Calculated properties

compound, space group, system, method, remark, result
C5 Si2 Ti1 W2, No. 156, "antimony-on-silicon substitution (site 2 of 2), 1 in 8", TM, doubtful: it includes the strain energy of another functional's geometry, substitution energy 2.41 eV
N4 Nb2 Ta1 V1, No. 187, "neutral antisite niobium on the vanadium sublattice, 32-atom cell", hybrid DFT (HSE06), -, D(E) averaged from about 0.4 eV below to about 0.4 eV above EF 0.054 states/eV per atom
Br2 Cr1, No. 136, "(001) face, 3.7 Å film", PBEsol+U, -, electron affinity (EA) 5.20 eV
Sc1 Zr7, No. 71, "neutral vacancy on the zirconium sublattice (next to 2 Sc and 9 Zr), 24-atom cell", DFT-PBEsol, -, D(E) averaged from about 0.4 eV below to about 0.4 eV above EF 1.185 states/eV per atom
Ga4 S2 Se1 Te1, No. 6, "2D form, 1 layer", r²SCAN+D3(BJ), -, formation energy -0.62 eV atom⁻¹
O6 Ta2 V1, No. 162, "(11-20) face, 5.2 Å film", DFT-PBEsol, -, maximum spin magnetic moment on a single atom 1.446 μ_B
TiFe2Co5, I4/mmm, "(100) surface, 9.6 Å film", DFT (r2SCAN), doubtful, calculated electronic band gap 0.00 eV
Cd2 Hg1 Se5 Zn2, No. 160, "(11-20) face, 8.3 Å film", HISS, -, electron affinity (EA) 4.05 eV
Rb3K3Cd6AsP5, P31m, -, PET-OMat-S (machine-learned potential), -, formation energy -0.35 eV atom⁻¹
Ge1 Pt10 Si4, No. 2, "arsenic-on-silicon substitution (site 2 of 2), 1 in 8", DFT (r2SCAN), -, D(E) averaged from about 0.4 eV below to about 0.4 eV above EF 0.240 states/eV per atom
sulphotsumoite (Bi3Te2S), -, "selenium-on-tellurium substitution (6-fold site), 6.25% Se", r²SCAN+D3(BJ), -, length of lattice vector a 4.312 Å; lattice parameter c 23.83 Å; mean dopant–neighbour distance over the 6 closest atoms 3.154 Å; lattice volume change on a per-atom basis -0.707 %
LaOH, F-43m, "N substituting for O, 1 in 8", mBJ, -, net spin magnetisation per cell 0.999 μ_B; maximum spin magnetic moment on a single atom 0.668 μ_B
In6Ga4As3P5Sb2, Cm, -, DFT (r2SCAN), -, calculated electronic band gap 0.00 eV
B1 N1 Zr2, No. 63, "(001) face, 4.8 Å film", hybrid DFT (HSE06), -, calculated electronic band gap 0.00 eV
Br3 Rb2 Tl1, No. 71, -, TM, -, calculated electronic band gap 3.73 eV
As1 Cd1 P1 Sn1, No. 24, -, SevenNet-0 (machine-learned potential), -, polycrystalline transverse sound velocity 1.750 km/s; elastic Debye temperature θD 194.1 K